DFT results

Task: estimate the a second structure type result for ScAuGe (F-43m) (type: ZrBeSi).
Answer: ΔV/V for the transformation to the ZrBeSi structure type -6.2 % and change in DFT band gap on transformation to the ZrBeSi-type structure -0.53 eV